DFT results

Compound, Space group, Case, Functional, Remark, Result
Ti4AsN2S, P-6m2, -, GGA-PBEsol, -, heat of formation -1.6 eV atom⁻¹
BaSrNb2O6, Fm-3m, at 2.5 GPa, r2SCAN meta-GGA, -, volume per atom 13 A^3/atom
Mo3S3Se2Te, Cm, "(001) plane strained biaxially by +1.5%, remaining dimensions unchanged", rVV10, -, "strain energy per atom 6.028 meV per atom; average in-plane normal stress (+ tensile, − compressive) 2.998 GPa"
Ca3YLu2Co6, Cmmm, -, PET-OMat-S (machine-learned potential), -, G_VRH 28.91 GPa; Hill Young's modulus E_H 70.88 GPa; ν (Hill average) 0.226; longitudinal sound velocity v_l (polycrystalline) 3.504 km/s; transverse acoustic velocity v_T in polycrystalline form 2.084 km/s; elastic-constant Debye temperature T_D 257.6 K
AlGa3SiO8, Cm, -, DFT-LDA, doubtful: it includes the strain energy of another functional's geometry, "E_mix (ref. Al4SiO8 and Ga4SiO8, both C2/m) -6.108 meV per atom"
Al4BAs3Sb2, R3m, -, GGA-PBEsol, -, heat of formation 0.0 eV atom⁻¹
ScSi2NbO8, I-4, -, SCAN+rVV10, doubtful: it includes the strain energy of another functional's geometry, heat of formation -3.2 eV atom⁻¹
Cs2ZnSn, Cmcm, -, SevenNet-l3i5 (machine-learned potential), doubtful: it relaxed to a cell whose proportions differ from the given one's by over 8%, heat of formation -0.1 eV atom⁻¹
BaTaN3, Cmcm, -, HSE06 hybrid DFT, -, hole effective mass (harmonic mean over directions) 0.761 mₑ; maximum zone-centre vibrational frequency of the computational cell 1191 cm⁻¹
YSc2AlN4, R-3m, ε_biax = +1.6% in the (10-10) plane, r²SCAN+D3(BJ)-ATM, -, volume per atom 12 A^3/atom
Cr2Co, Fd-3m, ε_biax = -1.5% in the (111) plane, PET-MAD-S 1.6 (machine-learned potential), -, volume per atom 11 A^3/atom
KNa2VO4, I-42m, -, r²SCAN+D3(BJ), -, volume per atom 15 A^3/atom
Sr2ZnAl7, P-4m2, -, r2SCAN meta-GGA, -, heat of formation -0.3 eV atom⁻¹
HgGaI, P3m1, -, HSE12, -, computed band-gap energy 0.4 eV
Zr2CO, R-3m, -, r2SCAN meta-GGA, -, "ρ_ab (phonon-limited, 300 K) 12.98 micro-ohm cm; phonon resistivity ρ_ph parallel to c at T = 300 K 43.86 micro-ohm cm; EPC constant λ 0.474; electron mean free path (EMFP) at 300 K 7.561 nm"
CdIn2PbO6, R3, -, DFT-LDA, -, volume per atom 13 A^3/atom
MgHgTe2, Pmn2_1, at 3 GPa, r2SCAN meta-GGA, -, minimum optical phonon frequency ω_min at the Γ point (imaginary modes negative) 13.44 cm⁻¹
RbZnSb, F-43m, -, DFT-LDA, -, computed band-gap energy 0.0 eV
GaBr2I, P-1, -, DFT-LDA, -, hole effective mass (harmonic mean over directions) 0.706 mₑ; G_VRH 6.07 GPa; Hill Young's modulus E_H 15.66 GPa; ν (Hill average) 0.290
TiSTe, P-3m1, ε_biax = -1.5% in the (0001) plane, r²SCAN+rVV10, -, cell parameter a 3.507 angstrom; lattice constant c 12.61 angstrom; calculated density 5.131 g/cm³; avg. NN distance r_NN 2.588 angstrom; smallest first-neighbour distance of sulfur 2.448 angstrom; longest S bond length in the first coordination shell 2.448 angstrom
NaLaAuAs, F-43m, -, GGA-PBEsol, -, compression modulus 61 GPa
Pb3Sn2S4Se, R3m, "+1.6% biaxial strain in the (0001) plane, other dimensions held", HLE17, -, computed E_g^dir 1.003 eV
Y4Fe4BC3, I4mm, -, GGA-PBEsol, -, heat of formation -0.4 eV atom⁻¹
BaMoSbO6, P312, -, GGA-PBEsol, -, density of states within about 0.2 eV of the Fermi energy 0.280 states/eV per atom; G_VRH 33.13 GPa; Hill Young's modulus E_H 87.90 GPa; c11 193.6 GPa; c12 108.9 GPa; c13 43.47 GPa
InAl6N7, R3m, -0.5% uniaxial strain along [0001], HSE06 hybrid DFT, -, computed E_g^dir 2.587 eV
Pt3SiGe, Cmcm, -, r2SCAN meta-GGA, -, calculated density 14.56 g/cm³; avg. NN distance r_NN 2.495 angstrom; cell parameter a 3.452 angstrom; cell parameter along the b axis 12.08 angstrom; lattice constant c 7.503 angstrom; average nearest-neighbor distance around Ge (CN = 7) 2.630 angstrom
LaMn2Sb2, P-3m1, -, GGA-PBEsol, -, G_VRH 26.61 GPa; Hill Young's modulus E_H 69.98 GPa; highest spin magnetic moment among all atomic sites 3.506 μ_B; ν (Hill average) 0.315; longitudinal sound velocity v_l (polycrystalline) 3.858 km/s; transverse acoustic velocity v_T in polycrystalline form 2.004 km/s
SrPb3S4, R-3m, +1% uniaxial deformation along [1-100], HSE06 hybrid DFT, -, computed E_g^dir 1.456 eV; strain energy per atom 0.564 meV per atom; uniaxial stress (tension positive) 0.676 GPa
Sn7Ge, Cm, at 6 GPa, r²SCAN+SOC, -, density of states within about 0.2 eV of the Fermi energy 0.044 states/eV per atom
Ga2NAs, R3m, at 6 GPa, AM05, -, density of states within about 0.2 eV of the Fermi energy 0.119 states/eV per atom
MgHfPtZn, F-43m, +1.5% biaxial strain in the (001) plane, HSE06 hybrid DFT, -, "density of states within about 0.2 eV of the Fermi energy 0.362 states/eV per atom; avg. Fermi velocity v_F 5.029 10⁵ m/s; strain energy per atom 2.919 meV per atom; average in-plane normal stress (+ tensile, − compressive) 1.875 GPa"
YZrIn2, Fm-3m, -, HISS, -, volume per atom 24 A^3/atom